- Nb2IrBe2 (space group Immm): PBEsol density 10.12 g/cm³, energy above competing phases 31 meV/atom, states at Fermi level 0.71 per eV per atom